Computed values

RbAuCl₄ [C2/c], neutral O at an interstitial site, periodic cell with 36 atoms by r2SCAN → largest host-atom relaxation distance 0.938 Å
As₂SO₂ [C2] by rev-vdW-DF2 → incompressibility 18 GPa